- reaction Ti(C6H6)2(g) + 4 SiH2I2(g) → TiSi2(s) + 2 C6H6(g) + 2 SiI4(g) + 4 H2(g): optB88-vdW//rev-vdW-DF2 (remark: this method missed its lab check, putting depositions too far uphill) ΔE_rxn (electronic) -1.66 eV, free energy change of the reaction at 200 °C, 1 bar of each gas -3.01 eV, free energy change of the reaction at 300 °C, 1 bar of each gas -3.27 eV, free energy change of the reaction at 400 °C, 1 bar of each gas -3.53 eV
- the reaction 1/2 [CoCl2]2(g) + 5/2 SiH4(g) → CoSi2(s) + 1/2 SiCl4(g) + 5 H2(g): r2SCAN+rVV10//rev-vdW-DF2 (remark: this method missed its lab check, putting depositions too far uphill) ΔE_rxn (electronic) -3.48 eV, free energy change of the reaction at 200 °C, 1 bar of each gas -4.54 eV, free energy change of the reaction at 300 °C, 1 bar of each gas -4.73 eV, free energy change of the reaction at 400 °C, 1 bar of each gas -4.94 eV
- reaction WCl6(g) + 3/2 CH3OH(g) → W(s) + 3/2 CO(g) + 6 HCl(g), per W atom deposited: r2SCAN+rVV10//rev-vdW-DF2 (remark: this method missed its lab check, putting depositions too far uphill) ΔE_rxn (electronic) 3.84 eV, free energy change of the reaction at 200 °C, 1 bar of each gas -0.17 eV, free energy change of the reaction at 300 °C, 1 bar of each gas -0.87 eV, free energy change of the reaction at 400 °C, 1 bar of each gas -1.57 eV
- reaction Ru(C6H6)(chd)(g) + 31/3 O3(g) → Ru(s) + 12 CO2(g) + 7 H2O(g), chd: 1,3-cyclohexadiene: RPBE//rev-vdW-DF2 (remark: this method missed its lab check, putting depositions too far uphill) ΔE_rxn (electronic) -79.58 eV, free energy change of the reaction at 200 °C, 1 bar of each gas -84.30 eV, free energy change of the reaction at 300 °C, 1 bar of each gas -85.38 eV, free energy change of the reaction at 400 °C, 1 bar of each gas -86.45 eV
- net reaction RhF6(gas) + 3 Zn(C2H5)2(gas) → Rh(solid) + 3 ZnF2(gas) + 3 C2H4(gas) + 3 C2H6(gas): RPBE//rev-vdW-DF2 (remark: this method missed its lab check, putting depositions too far uphill) ΔE_rxn (electronic) -8.44 eV, free energy change of the reaction at 200 °C, 1 bar of each gas -11.77 eV, free energy change of the reaction at 300 °C, 1 bar of each gas -12.42 eV, free energy change of the reaction at 400 °C, 1 bar of each gas -13.06 eV
- the reaction 5 MoCl5(g) + 3/2 Si2Cl6(g) + 17 H2(g) → Mo5Si3(s) + 34 HCl(g): r2SCAN+rVV10//rev-vdW-DF2 (remark: this method missed its lab check, putting depositions too far uphill) ΔE_rxn (electronic) 7.41 eV, free energy change of the reaction at 200 °C, 1 bar of each gas 0.21 eV, free energy change of the reaction at 300 °C, 1 bar of each gas -1.29 eV, free energy change of the reaction at 400 °C, 1 bar of each gas -2.76 eV
- reaction 3/2 Pt(s) + O2(g) → 1/2 Pt3O4(s): RPBE//rev-vdW-DF2 (remark: not checked against measurements) ΔE_rxn (electronic) -1.02 eV, free energy change of the reaction at 200 °C, 1 bar of each gas -0.08 eV, free energy change of the reaction at 300 °C, 1 bar of each gas 0.11 eV, free energy change of the reaction at 400 °C, 1 bar of each gas 0.29 eV
- reaction Cu(hfac)(vtms)(g) + 1/2 HCOOH(g) → Cu(s) + Hhfac(g) + vtms(g) + 1/2 CO2(g), Hhfac: hexafluoroacetylacetone (enol), hfac: hexafluoroacetylacetonate, vtms: vinyltrimethylsilane, SiC5H12: rev-vdW-DF2 (remark: this method missed its lab check, putting depositions too far uphill) ΔE_rxn (electronic) -0.02 eV, free energy change of the reaction at 200 °C, 1 bar of each gas -0.89 eV, free energy change of the reaction at 300 °C, 1 bar of each gas -1.06 eV, free energy change of the reaction at 400 °C, 1 bar of each gas -1.23 eV
- reaction MoO2Cl2(g) + 10 SiH2Cl2(g) → MoSi2(s) + 5 SiHCl3(g) + SiCl2(g) + 2 SiO(g) + 5 H2(g) + 5 HCl(g): RPBE//rev-vdW-DF2 (remark: this method missed its lab check, putting depositions too far uphill) ΔE_rxn (electronic) 5.51 eV, free energy change of the reaction at 200 °C, 1 bar of each gas 1.36 eV, free energy change of the reaction at 300 °C, 1 bar of each gas 0.58 eV, free energy change of the reaction at 400 °C, 1 bar of each gas -0.21 eV
- reaction Co(Me-amd)2(g) + 1/2 CH3OH(g) → Co(s) + 4 HCN(g) + 1/2 CO(g) + 4 CH4(g), Me-amd: N,N'-dimethylacetamidinate: r2SCAN+rVV10//rev-vdW-DF2 (remark: this method missed its lab check, putting depositions too far uphill) ΔE_rxn (electronic) 3.40 eV, free energy change of the reaction at 200 °C, 1 bar of each gas -1.98 eV, free energy change of the reaction at 300 °C, 1 bar of each gas -2.97 eV, free energy change of the reaction at 400 °C, 1 bar of each gas -3.94 eV
- conversion of 5 gaseous TiI4, 23 gaseous SiCl4 and 16 gaseous H2 into solid Ti5Si3, 20 gaseous SiCl3I and 32 gaseous HCl: r2SCAN+rVV10//rev-vdW-DF2 (remark: this method missed its lab check, putting depositions too far uphill) ΔE_rxn (electronic) 30.26 eV, free energy change of the reaction at 200 °C, 1 bar of each gas 23.06 eV, free energy change of the reaction at 300 °C, 1 bar of each gas 21.55 eV, free energy change of the reaction at 400 °C, 1 bar of each gas 20.05 eV
- reaction 10 HfCp2Cl2(g) + 2 Si2Cl6(g) + 57/2 H2(g) → Hf5Si4(s) + 5 HfCl4(g) + 85/2 C2H2(g) + 15 CH4(g) + 12 HCl(g): r2SCAN+rVV10//rev-vdW-DF2 (remark: this method missed its lab check, putting depositions too far uphill) ΔE_rxn (electronic) 102.59 eV, free energy change of the reaction at 200 °C, 1 bar of each gas 70.91 eV, free energy change of the reaction at 300 °C, 1 bar of each gas 64.51 eV, free energy change of the reaction at 400 °C, 1 bar of each gas 58.15 eV
- the reaction Ti(CH3)2Cp2(g) + 3/4 N2H4(g) → TiN(s) + 2 CpH(g) + 1/12 N2(g) + 2 CH3(g) + 1/3 NH3(g): r2SCAN+rVV10//rev-vdW-DF2 (remark: this method missed its lab check, putting depositions too far uphill) ΔE_rxn (electronic) 1.03 eV, free energy change of the reaction at 200 °C, 1 bar of each gas -1.33 eV, free energy change of the reaction at 300 °C, 1 bar of each gas -1.75 eV, free energy change of the reaction at 400 °C, 1 bar of each gas -2.16 eV
- reaction MoO2I2(g) + 2 N2H4(g) → Mo(s) + 2 H2(g) + I2(g) + 2 N2(g) + 2 H2O(g): RPBE//rev-vdW-DF2 (remark: this method missed its lab check, putting depositions too far uphill) ΔE_rxn (electronic) 0.09 eV, free energy change of the reaction at 200 °C, 1 bar of each gas -2.96 eV, free energy change of the reaction at 300 °C, 1 bar of each gas -3.47 eV, free energy change of the reaction at 400 °C, 1 bar of each gas -3.99 eV
- the reaction ZrI4(g) + 4/3 Si3H8(g) → ZrSi2(s) + 2 SiI2(g) + 16/3 H2(g): RPBE//rev-vdW-DF2 (remark: this method missed its lab check, putting depositions too far uphill) ΔE_rxn (electronic) 2.84 eV, free energy change of the reaction at 200 °C, 1 bar of each gas -0.07 eV, free energy change of the reaction at 300 °C, 1 bar of each gas -0.62 eV, free energy change of the reaction at 400 °C, 1 bar of each gas -1.16 eV
- reaction Sc(MeCp)3(g) + SiH3CH3(g) → ScSi(s) + 3 cyclo[C(CH2)CHCHCHCH](g) + 5/2 H2(g) + CH4(g): optB88-vdW//rev-vdW-DF2 (remark: this method missed its lab check, putting depositions too far uphill) ΔE_rxn (electronic) 5.25 eV, free energy change of the reaction at 200 °C, 1 bar of each gas 1.88 eV, free energy change of the reaction at 300 °C, 1 bar of each gas 1.28 eV, free energy change of the reaction at 400 °C, 1 bar of each gas 0.68 eV